{"compound": "triclinic ScSeS(100) surface", "space_group": "P-1", "system": "14.9 Å thick", "method": "AM05", "electron affinity (EA) [eV]": 3.55}
{"compound": "orthorhombic Pd2Se3", "space_group": "Cmcm", "system": "two-dimensional crystal, 2-layer-thick film", "method": "r²SCAN+D3(BJ)", "electron affinity (EA) [eV]": 4.52}
{"compound": "SrH2S2", "space_group": "P-3m1", "system": "sheet, 2 layers", "method": "rVV10", "electron affinity (EA) [eV]": 1.79}
{"compound": "orthorhombic SrZrSe3(010) surface", "space_group": "Pnma", "system": "5.9 Å thick", "method": "r²SCAN", "electron affinity (EA) [eV]": 4.34}
{"compound": "CdGeN2", "system": "(010) thin film, ca. 14 Å thick, in the ordered crystal's own setting, outermost Cd sites occupied by Zn", "method": "HISS", "electron affinity (EA) [eV]": 4.37}
{"compound": "SrWO4", "system": "(010) thin film, ~12 Å thick, indexed on the ordered crystal's axes", "method": "HISS", "electron affinity (EA) [eV]": 2.56}
{"compound": "tetragonal CsKPdH2(110) surface", "space_group": "I4mm", "system": "9.0 Å thick", "method": "GGA-PBEsol", "electron affinity (EA) [eV]": 1.81}
{"compound": "Hf2Ti2SnS10", "system": "two-dimensional crystal", "method": "r²SCAN+rVV10", "electron affinity (EA) [eV]": 5.70}
{"compound": "ordered SnTe0.25S1.75", "system": "two-dimensional crystal", "method": "r²SCAN+D3(BJ)", "remark": "doubtful", "electron affinity (EA) [eV]": 5.42}
{"compound": "tetragonal Ba2HfSe4(100) surface", "space_group": "I4/mmm", "system": "5.1 Å thick", "method": "HISS", "electron affinity (EA) [eV]": 2.71}
{"compound": "tetragonal Hf2TiO6(001) surface", "space_group": "P42/mnm", "system": "4.7 Å thick", "method": "GGA-PBEsol", "electron affinity (EA) [eV]": 2.04}
{"compound": "trigonal Al2Se3", "space_group": "P3m1", "system": "two-dimensional crystal, 1 monolayer", "method": "LDA", "remark": "doubtful", "electron affinity (EA) [eV]": 5.34}
{"compound": "monoclinic IrSiTe(010) surface", "space_group": "P21/c", "system": "6.3 Å thick", "method": "HSE", "electron affinity (EA) [eV]": 4.61}
{"compound": "rhombohedral Ga2SnI6", "space_group": "R3", "system": "two-dimensional crystal, 4-layer-thick film", "method": "r²SCAN+D3(BJ)", "electron affinity (EA) [eV]": 3.57}
{"compound": "RbLi2F3", "space_group": "Immm", "system": "(100) surface, 9.6 Å film", "method": "mBEEF", "electron affinity (EA) [eV]": 0.95}
{"compound": "monoclinic Bi2Sb2STe5", "space_group": "Cm", "system": "two-dimensional crystal, 1 monolayer", "method": "PBE0@PBE", "electron affinity (EA) [eV]": 3.95}